First-principles data

formula  space group  case  theory  remark  isotropic ³³S hyperfine constant [MHz]  b(³³S) [A∥ = a + 2b] [MHz]
monoclinic HfO2  P21/c  S on O's site next to Ta on Hf's site, charge -1, spin 1, on the O site with 3 Hf at a mean 2.08 Å, about C1 symmetry, nucleus: S with 1 Ta at 2.33 Å, 3 Hf at 2.37 to 3.07 Å and 1 O at 2.68 Å, part of the defect, 2.33 Å from the atom with the most spin  DD-PBE0 on HSE06 geometries  the isotropic part lacks core polarization  -6.60  -0.61